formula	system	theory	remark	result
sulfur at the coincidence-site-lattice interface between ruthenium (0001) and titanium (0001)	most stable interstitial site, one solute atom per 1.01 nm², matched at 16:13 surface cells, rotated by 13.9°, Ti strained by 2.2% and 2.2%	r²SCAN	not checked against measurements; an idealized interface, with no sites tried inside the Ti	E_seg relative to a substitutional site in bulk Ru (negative if bound) -2.90 eV
Si (silicon)	complex formed by a substitutional Pt impurity and a substitutional Se impurity (Pt_Si–Se_Si), charge +1, spin 1/2, about C1 symmetry, nucleus: Si with 4 Si at 2.35 to 2.36 Å, 5.97 Å from the atom with the most spin	HSE	sensitive to the k-mesh; rough, as it's sensitive to the k-mesh; the isotropic part lacks core polarization	weakest principal silicon-29 hyperfine coupling -18.8 MHz; ²⁹Si hyperfine parameter A_2 (principal values ordered by magnitude) -19.4 MHz; ²⁹Si HF tensor principal value A_ii (largest in magnitude) -29.8 MHz